{"compound": "gaseous Rh(thd)", "system": "name: (2,2,6,6-tetramethyl-3,5-heptanedionato)rhodium", "method": "ωB97M-V//ωB97X-D3(BJ)", "remark": "a ground state's spin is unsure; spin-contaminated", "electronic energy of the triplet relative to the singlet [eV]": 0.08}
{"compound": "gaseous IrO2(OH)", "system": "name: hydroxodioxoiridium", "method": "ωB97M-V//ωB97X-D3(BJ)", "electronic energy of the triplet relative to the singlet [eV]": 0.53}
{"compound": "gaseous WF3(NH2)", "system": "name: amidotrifluorotungsten", "method": "PBE0-D3(BJ)//ωB97X-D3(BJ)", "electronic energy of the triplet relative to the singlet [eV]": 0.11}
{"compound": "gaseous WO2Br⁻", "system": "singlet, anion of: bromodioxotungsten", "method": "r2SCAN-D4//ωB97X-D3(BJ)", "electronic energy of the triplet relative to the singlet [eV]": 0.29}
{"compound": "gaseous CrOCl3⁺", "system": "singlet, cation of: trichlorooxochromium", "method": "B2GP-PLYP-D3(BJ)//ωB97X-D3(BJ)", "electronic energy of the triplet relative to the singlet [eV]": 3.66}
{"compound": "gaseous Mo(CO)2(NO)⁻", "system": "singlet, anion of: dicarbonyl(nitrosyl)molybdenum", "method": "r2SCAN-D4//ωB97X-D3(BJ)", "electronic energy of the triplet relative to the singlet [eV]": 0.13}
{"compound": "gaseous RuFCl3", "system": "name: trichlorofluororuthenium", "method": "ωB97M-V//ωB97X-D3(BJ)", "remark": "a ground state's spin is unsure", "electronic energy of the triplet relative to the singlet [eV]": 0.21, "electronic energy of the quintet relative to the singlet [eV]": 0.23}
{"compound": "gaseous Pt(MeCp)⁺", "system": "singlet, cation of: (methylcyclopentadienyl)platinum", "method": "PBE0-D3(BJ)//ωB97X-D3(BJ)", "electronic energy of the triplet relative to the singlet [eV]": 0.19}
{"compound": "gaseous ZrCl2(NMe2)⁻", "system": "singlet, anion of: dichloro(dimethylamido)zirconium", "method": "B2GP-PLYP-D3(BJ)//ωB97X-D3(BJ)", "electronic energy of the triplet relative to the singlet [eV]": 0.33}
{"compound": "gaseous Zr(NH2)(NMe2)", "system": "name: amido(dimethylamido)zirconium", "method": "r2SCAN-D4//ωB97X-D3(BJ)", "remark": "a ground state's spin is unsure", "electronic energy of the triplet relative to the singlet [eV]": -0.04}
{"compound": "gaseous Ir(OH)2⁺", "system": "singlet, cation of: dihydroxoiridium", "method": "PBE0-D3(BJ)//ωB97X-D3(BJ)", "electronic energy of the triplet relative to the singlet [eV]": 0.18, "electronic energy of the quintet relative to the singlet [eV]": 0.43}
{"compound": "gaseous W(OH)4", "system": "name: tetrahydroxotungsten", "method": "PBE0-D3(BJ)//ωB97X-D3(BJ)", "electronic energy of the triplet relative to the singlet [eV]": 0.28}
{"compound": "gaseous Sc(SH)", "system": "name: (sulfanyl)scandium", "method": "PBE0-D3(BJ)//ωB97X-D3(BJ)", "remark": "a ground state's spin is unsure", "electronic energy of the triplet relative to the singlet [eV]": -0.03}
{"compound": "gaseous Mn(CO)5⁺", "system": "singlet, cation of: pentacarbonylmanganese", "method": "B2GP-PLYP-D3(BJ)//ωB97X-D3(BJ)", "electronic energy of the triplet relative to the singlet [eV]": 0.79}
{"compound": "gaseous Sc(OH)2⁻", "system": "singlet, anion of: dihydroxoscandium", "method": "B2GP-PLYP-D3(BJ)//ωB97X-D3(BJ)", "electronic energy of the triplet relative to the singlet [eV]": 0.74}
{"compound": "gaseous Ir(Me-amd)2⁺", "system": "singlet, cation of: bis(N,N'-dimethylacetamidinato)iridium", "method": "r2SCAN-D4//ωB97X-D3(BJ)", "remark": "a ground state's spin is unsure", "electronic energy of the triplet relative to the singlet [eV]": 0.24}